Calculated properties

rev-vdW-DF2 gives the band of the O-H stretch of weakly hydrogen-bonded OH bonded to Si (one mode per cell) at the reacting site after the step O-H* + HfCp(NMe2)3 → O-Hf(C5H5)(NMe2)2* + HNMe2 on (101)-oriented alpha-cristobalite SiO2 with 4.9 Q3 Si-OH surface sites per nm² (cell area 1.6 nm²) (remark: the product may have lower forms) a mean length of the bonds involved in the stretch of 0.978 Å.
harmonic transition-state theory on rev-vdW-DF2 predicts that the elementary step CH2NC* + O* → CHNC* + OH* on Ru(0001) (remark: this method missed its lab check on barriers) has a base-10 logarithm of the per-site forward rate constant in s⁻¹ at 200 °C and unit coverages of -3.0, a base-10 logarithm of the per-site forward rate constant in s⁻¹ at 300 °C and unit coverages of -0.2, a base-10 logarithm of the per-site forward rate constant in s⁻¹ at 400 °C and unit coverages of 1.7 and a base-10 logarithm of the per-site reverse rate constant in s⁻¹ at 300 °C and unit coverages of 4.7.
CCSD(T)//ωB97X-D3(BJ) gives dissociative electron attachment to gas-phase SiF4 yielding F⁻ and SiF3 (remark: not checked against measurements) a thermochemical threshold at 0 K of 3.75 eV.
r²SCAN-D4//rev-vdW-DF2 predicts that solid Mo(C16H20)(Me)2 (C16H20 has SMILES CC(C)(c1ccc[cH-]1)C(C)(C)c1ccc[cH-]1) (molecular crystal, space group P21/c, 4 formula units per primitive cell, hypothetical packing copied from the W analogue) (remark: the same calculation in rev-vdW-DF2 missed its lab check on differences between like compounds) has a sublimation energy at 0 K without ZPE of 103.9 kJ mol⁻¹, an enthalpy of sublimation at 298 K, estimated as the static sublimation energy minus 2RT of 98.9 kJ mol⁻¹ and a change in D4 dispersion energy on sublimation (static, gas minus crystal) of 71.4 kJ mol⁻¹.
LDA on r²SCAN+rVV10 geometries predicts that a shorted capacitor of wurtzite Al0.67Sc0.33N (0001) between N-ended NbN(111) electrodes (8 cation planes thick, ordered alloy with zigzag chains of the rarer cation, rock-salt NbN strained to fit the film, abrupt single-domain model) (remark: the same calculation in r2SCAN+rVV10 missed its lab check; the electrode is strained by up to 5.0%; an electrode reconstructed; includes any change in the interface's bonding) has a change in electron Schottky barrier height on polarization reversal (P away from minus toward the electrode) of 0.12 eV.
r²SCAN ΔSCF on r²SCAN+rVV10 geometries gives a surface O atom (bonded to Hf, and to Mo of the adsorbate; accepting an H bond from O; level with the adsorbate-free surface's top heavy atom) beside reacted MoOCl4 (split into Cl3MoO (on O) and Cl (on Hf)) on amorphous HfO2 with 6.7 OH per nm² (coverage 0.84 per nm²) (remark: its lab check passed, but had no case like this; one small patch, and a learned potential made the glass; other products may be lower) an EB(O 1s) (adsorbate-free surface E_vac = 0, calibrated to one experimental line) of 535.43 eV, an O 1s core-level shift with respect to the substrate line of 1.08 eV, a ΔBE_initial(O 1s) vs. substrate peak of 1.28 eV and a final-state term of ΔEB(O 1s) relative to the substrate peak of -0.20 eV.
PBEsol on rescaled r²SCAN geometries gives a free-standing 1.02 nm diameter [110] nanowire of Cu in Fm-3m (18 atoms per repeat, 300 K, current along the wire) (remark: not checked against measurements) a G_ball (ΔEF = -0.2 eV) of 12.5 G₀, a G_ball (ΔEF = -0.1 eV) of 11.2 G₀, a G_ball (ΔEF = +0.1 eV) of 11.3 G₀ and a G_ball (ΔEF = +0.2 eV) of 13.0 G₀.
r²SCAN+rVV10 gives polar orthorhombic (Pca21) ZrO2 with Ca on 3.12% of the cation sites and compensating vacancies on 1.56% of the O sites ((001) film, -1% epitaxial strain, one Zr31CaO63 SQS supercell) (remark: not checked against measurements) a calculated electronic band gap (counting any defect levels) of 3.91 eV.
scalar-relativistic r²SCAN predicts that an isolated neutral Y–Au atom pair (classical trajectories on the repulsive branch of the lowest potential curve found, at the stated c.m. energy) (remark: not checked against measurements) has a momentum-transfer cross section at 100 eV of 5.14 Å², a momentum-transfer cross section at 300 eV of 3.38 Å², a momentum-transfer cross section at 1000 eV of 1.98 Å² and a momentum-transfer cross section at 3000 eV of 1.09 Å².
transition-state theory with Eckart tunneling on ωB97M-V//ωB97X-D3(BJ) gives the gas-phase silylation Ni(tmeda)Cl2 + Si2H6 → Ni(tmeda)(SiH3)Cl + SiH3Cl (tmeda: tetramethylethylenediamine) (remark: not checked against measurements; needs a change of spin, so may be far slower) a common logarithm of the limiting high-pressure second-order rate constant in cm³/(molecule·s) at 100 °C via the singlet pathway of -30.4, a common logarithm of the limiting high-pressure second-order rate constant in cm³/(molecule·s) at 200 °C via the singlet pathway of -27.3, a common logarithm of the limiting high-pressure second-order rate constant in cm³/(molecule·s) at 300 °C via the singlet pathway of -25.3 and a common logarithm of the limiting high-pressure second-order rate constant in cm³/(molecule·s) at 400 °C via the singlet pathway of -23.8.
r²SCAN+rVV10 predicts that the band of the Si-H stretch of SiH bonded to three Si (one mode per cell) at the reacting site after the step Si2H6(g) → Si2H5* + H* (at the two atoms of one dimer (bare Si and bare Si)) on otherwise H-covered Si(001)-2×1 (2.4 nm² cell) (remark: the product may have lower forms) has a mean length of the bonds involved in the stretch of 1.493 Å and an axial component of the bond's Cartesian interatomic force constant of 16.1 eV/Å².
DFT (r2SCAN) predicts that substitutional Se on the N site at the (11-20) prismatic stacking fault in Al1 N1 in #186 (1/2[1-101] translation, in the +1 charge state) has a net atomic charge of Se from Bader analysis, site nearest the fault plane of -1.67 e, a dNN(Se), site closest to fault plane of 2.259 Å, a QTAIM charge of Se at a site remote from the fault of -1.69 e and a shortest bond length of Se in the bulk-like region away from the fault of 2.278 Å.
CCSD(T)//ωB97X-D3(BJ) gives the electron-induced dipolar dissociation of gaseous CH2CHO into H⁻ and rearranged CHCHO⁺ (parent molecule: vinoxy radical) (remark: not checked against measurements) a thermochemical threshold at 0 K of 10.35 eV.
r²SCAN ΔSCF gives a Zn atom (with a share of the trapped electrons; neighbours O at 2.00, 2.07 and 2.21 Å; nearest metal Zn at 2.49 Å; 4.1 Å from the defect) at interstitial H (charge -1; as a hydroxyl; nearest metals Ga at 2.4 Å, Zn at 2.5 Å, Zn at 2.5 Å, Zn at 2.9 Å and Ga at 3.1 Å) in low-density amorphous InGaZnO4 (5.53 g/cm³) (remark: not checked against measurements; a learned potential made the glass; it may ionize in a larger cell; metals trap two of the electrons, and in HSE06 such forms are almost never as stable as charge +1; includes a lasting rearrangement of the glass; without the cell's charged background, about 0.2 eV higher per unit of positive charge) a Zn 2p XPS binding energy shift vs. the mean over Zn atoms in the defect-free film of -0.05 eV.
DFT (r2SCAN) predicts that Ta migration by the vacancy mechanism in Re in P63/mmc (on Re's site, paired with a vacancy of Re) (remark: this method missed its lab check on differences between solutes) has a Q with thermal equilibrium vacancies of 4.65 eV and an activation energy for diffusion with a frozen-in vacancy concentration of 1.40 eV.
DD-r²SCAN predicts that a vacancy–chlorine defect pair (V_C–Cl_C) in 4H-SiC (hh configuration (hexagonal C site + hexagonal C site), total magnetic moment 0 μB for q = +1 and 1 μB for q = 0) (remark: the carrier changes its orbital on the way; such barriers missed their lab check, and real ones can be far lower) has an activation barrier for capture of an electron at charge +1, Marcus model of 0.01 eV and a Marcus barrier for valence-band hole capture by the 0 charge state of 1.43 eV.
r²SCAN ΔSCF on HSE06 geometries predicts that an O atom (bonded to 2 Si at 1.62 to 1.64 Å with an angle of 132°; 5.3 Å from the defect's centre; 1.6 Å into the amorphous SiO2 from the interface) at a regular Si-Si bond with added F (charge 0; spin moment 1 μB; 0.5 Å into the Si from the interface) in a stack of SiO2 on Si(001) (model 3) (remark: atoms' shifts narrowly missed their lab check; one small model of the interface; the mean of any spin-split line; the passivant doesn't stay bonded at the defect; the named bond stays whole, and another breaks) has a defect-induced shift in the O 1s binding energy of the same atom of -0.09 eV.
LDA on r²SCAN+rVV10 geometries predicts that Zn_Al at the 180° (11-20) domain wall in wurtzite AlN (armchair inversion domain boundary, charge state -1, one defect per 107 Å² of wall area) (remark: not checked against measurements; uncorrected for its images' field, which can attract the wall) has an Eb to the domain wall (positive if attractive) of 0.012 eV and an energy difference between the two domains (absolute value) of 0.000 eV.
DFT (r2SCAN) gives an O atom (bonded to 1 In and 3 Zn; 2.29 Å from the defect) at interstitial H (charge +1; as a hydroxyl; nearest metals Zn at 2.3 Å, Zn at 2.4 Å, Zn at 2.5 Å, Zn at 2.6 Å and In at 2.7 Å) in amorphous In-Ga-Zn oxide (In:Ga:Zn = 1:1:4) (remark: not checked against measurements; a learned potential made the glass; without the cell's charged background, about 0.2 eV higher per unit of positive charge; with the core hole its sign may differ) an initial-state O 1s core-level binding energy shift relative to the O average in the defect-free film of -0.25 eV and an O 1s binding energy shift in the initial-state approximation, relative to the same atom without the defect of 0.05 eV.
hybrid DFT (HSE06) predicts that Co on Ge's site in diamond-cubic Ge in Fd-3m (net spin 2 μB at charge -1 and 3 μB at charge -2) (remark: this level is far from its measurements; such energies were too low in their lab check) has a classical (Franck-Condon) emission energy for radiative electron capture at charge -1 of 0.45 eV, a vertical optical transition energy for electron ionization at q = -2 of 0.52 eV, a vertical emission energy for radiative capture of a hole by the defect in charge state -2 of 0.27 eV and a vertical optical ionization energy, hole to the valence band, initial charge state -1 of 0.34 eV.
LC-ωPBE-D3(BJ)/SMD//B3LYP-D4 gives NH3-assisted hydrolysis of the Ta–O bond in the Ta2O5 cluster model TaO(OH)2-OTaO(OH)2 in aqueous solution (hydrolysis reaction, 3 additional explicit waters, etchant concentration 1 mol/L) (remark: this method missed its lab check; includes the metal's uptake of water; the metal may hold too few waters; forms with a further bridge, which can be much lower, were left out) a Gibbs free energy of association of the separated reactants into the reactant complex at 25 °C of -93.1 kJ mol⁻¹ and a relative free energy of the product complex (PC) at 25 °C, with the sum of the isolated reactants set to zero of -30.6 kJ mol⁻¹.
transition-state theory on HSE06-D3(BJ)//r²SCAN+rVV10 predicts that the reaction GeH2(g) + H* → GeH3* (insertion in a surface bond) at a surface Ge atom next to Ge on H-terminated Si(001)-(2×1) (2.36 nm² surface cell) (remark: not checked against measurements) has a log10 k_ads→TS (k in s⁻¹) at 400 °C of 11.6, a log10 k_ads→TS (k in s⁻¹) at 600 °C of 12.0, a log10 k_ads→TS (k in s⁻¹) at 800 °C of 12.2 and a log10 k_ads→TS (k in s⁻¹) at 1000 °C of 12.3.
RPBE//rev-vdW-DF2 gives the reaction Ti(CH3)(Cp)* → Ti(CH3)* + (Cp)* on N/Ti-terminated TiN(100) (remark: this method puts whole depositions too far uphill) a reaction energy for separately adsorbed reactants and products of 2.15 eV.
rev-vdW-DF2 gives the reaction Mo(PhMe)2* + O* → Mo(cyclo[C(CH2)CHCHCHCHCH])(PhMe)* + OH* on Mo(110) (remark: this method puts whole depositions too far uphill) a reaction energy for separately adsorbed reactants and products of -2.45 eV.